First-principles data

Ni substituting for Al at the Σ5 (310)[001] symmetric tilt grain boundary in θ-CuAl2, one solute atom per 0.91 nm² | PBEsol (remark: not checked against measurements) | segregation energy at the most stable site, relative to a substitutional site in bulk CuAl₂ (negative = favorable segregation): -0.94 eV
Cu-site Zr at the Al-terminated θ-CuAl₂(001)–BLG coincidence interface, one solute atom per 1.08 nm², matched at 3:20 surface cells, rotated by 15°, graphene strained by 3.5% and -0.4% | rev-vdW-DF2 (remark: not checked against measurements; an idealized interface, with no sites tried inside the graphene; a lower, rearranged form isn't counted) | segregation energy at the most stable site, relative to a substitutional site in bulk CuAl₂ (negative = favorable segregation): -0.94 eV
Ti substituting for Cu at the coincidence interface of Al-terminated θ-CuAl2(001) with O-terminated α-quartz SiO2(0001), substituting for Cu 1.9 Å from the interface plane, one solute atom per 1.08 nm², matched at 3:5 surface cells, rotated by 15°, SiO2 strained by 3.5% and -0.4% | r2SCAN (remark: not checked against measurements; an idealized interface, with no sites tried inside the SiO2; the partner has distorted) | segregation energy relative to a substitutional site in bulk CuAl₂ (negative = favorable segregation): -0.64 eV
Al substituting for Cu at the coincidence interface of Al-terminated θ-CuAl2(001) with Ta-terminated WC-type TaN(0001), antisite on the most open Cu site, 1.08 nm² per antisite atom, 3:15 surface-cell match, 15° rotation, TaN strain 0.1% and -3.7% | r2SCAN (remark: not checked against measurements; an idealized interface, with no sites tried inside the TaN) | segregation energy relative to a substitutional site in bulk CuAl₂ (negative = favorable segregation): -0.47 eV